Simulation summary

mTASK run on Mg4SiGeO8 (space group F-43m) finished: harmonic average of the effective mass of holes over crystal directions = 2.174 mₑ
HSE06 run on Ti2Ta2AlC3 (space group P3m1) finished: C33 = 388.9 GPa, C44 = 176.5 GPa, Poisson's ratio νH in the Hill approximation = 0.194
PBEsol run on trigonal La3GeS2 (space group P-3m1, no. 164), (11-20) surface plane, 8.5 Å slab finished: WF = 2.99 eV
r2SCAN+rVV10 run on orthorhombic PdNi2B (space group Cmcm, no. 63), (001) surface plane, 13.3 Å slab finished: N(E) within ~0.2 eV of EF = 0.605 states/eV per atom